First-principles data

Compound; Symmetry; Case; Functional; Remark; Result
AgCuGaBS4; Pc; P on S's site; r²SCAN+rVV10, against HSE06's band edges; -; "depth ΔE of the deepest defect level from the closer of Ec and Ev 1.04 eV; acceptor level above the VBM 1.04 eV; classical carrier capture barrier ΔEb 5.57 eV"
monoclinic SSe2Zn3; #9; Li-for-Zn substitution; a hydrogen-like model (on r²SCAN+rVV10's band mass); a hydrogen-like estimate; "depth ΔE of the deepest defect level from the closer of Ec and Ev 0.09 eV; dopant acceptor ionisation energy from the valence-band edge 0.09 eV"
monoclinic germanium disulphide (GeS2); #14; Ga-for-Ge substitution; r²SCAN+rVV10, against HSE06's band edges; relaxed again to a c axis 15% shorter than its try's; "depth ΔE of the deepest defect level from the closer of Ec and Ev 0.98 eV; acceptor level above the VBM 0.98 eV"
tetragonal AgAlBeCdS4; #82; Pd-for-Ag substitution; r²SCAN+rVV10, against HSE06's band edges; -; "depth ΔE of the deepest defect level from the closer of Ec and Ev 1.11 eV; depth of the donor charge transition level from the CBM 2.51 eV; acceptor level above the VBM 2.11 eV; classical carrier capture barrier ΔEb 1.06 eV; acceptor-related photoluminescence band maximum ħω_max 1.54 eV"